Calculated properties

- BCl3 [P6_3/m]: r2SCAN+rVV10 vibrational Helmholtz free energy at 50 K 56 meV/atom, vibrational Helmholtz free energy at 100 K 50 meV/atom, vibrational Helmholtz free energy at 200 K 28 meV/atom, vibrational Helmholtz free energy at 298 K -3 meV/atom, vibrational Helmholtz free energy at 600 K -133 meV/atom, vibrational Helmholtz free energy at 1000 K -361 meV/atom